With r2SCAN+rVV10, we obtain for AgGaTe2 [R3m] an α_s (opaque sample) of 71 %, a daylight transmission at 10 nm thickness of 64 %, a width of the hyperbolic region of 0.09 eV and a mean imaginary dielectric constant ε₂ due to interband transitions at wavelengths of 800 to 2500 nm of 5.6.